DFT results

compound  system  method  remark  shortest distance from the central iridium atom to a ligand chlorine atom [Å]  longest centre–ligand distance r_max(Ir–Cl) [Å]  smallest angle between two Ir–Cl bonds at the same Ir atom [deg]  largest chlorine–iridium–chlorine bond angle [deg]
gaseous IrCl3⁺  doublet, cation of: iridium trichloride  ωB97X-D3(BJ)  a ground state's spin is unsure  2.096  2.119  116  128